Computed values

SrCuSb [P63/mmc], neutral Cu vacancy, 24-atom cell, from the pure elements / SevenNet-l3i5 (machine-learned potential) / defect formation enthalpy ΔH$_{f}$: 0.10 eV
Sn$_{2}$GeSeTe$_{2}$ [P3m1, No. 156], neutral vacant Sn site (next to 6 Te), 24-atom cell, from the pure elements / PET-OMAD-S (machine-learned potential) / defect formation enthalpy ΔH$_{f}$: 0.74 eV
Ga$_{6}$P$_{5}$As [P3m1, No. 156], neutral vacant P site (site 3 of 5), 36-atom cell, from the pure elements / MS2 (remark: doubtful: it includes the strain energy of another functional's geometry) / defect formation enthalpy ΔH$_{f}$: 3.47 eV
HfTe$_{2}$ [P$\bar{3}$m1, No. 164], neutral H interstitial, 27-atom cell, Hf-rich / r²SCAN (remark: doubtful: it includes the strain energy of another functional's geometry) / defect formation enthalpy ΔH$_{f}$: 0.64 eV